Calculated properties

When CaIrGe2 (Cmcm, No. 63) is calculated with r2SCAN meta-GGA, the ΔEf is -0.62 eV per atom.

When K2Ba2OTe2 (I4/mmm, No. 139) is calculated with r2SCAN meta-GGA, the ΔEf is -1.89 eV per atom.

We ran r2SCAN meta-GGA on Li3Sc5Ga3H5 (Imm2, No. 44) and found that its ΔEf is -0.56 eV per atom.

When L12 NiPt3 (Pm-3m, No. 221) is calculated with r2SCAN meta-GGA, the ΔEf is -0.09 eV per atom.